Computed values

SCAN predicts that vanadium manganese silicide (V5MnSi2) (P-4m2) (+1.5% uniaxial deformation along [001]) has a DOS within ~0.2 eV of EF of 0.625 states/eV per atom.
TASK predicts that Mg4SiGeO8 (F-43m) has a computed band gap of 6.0 eV.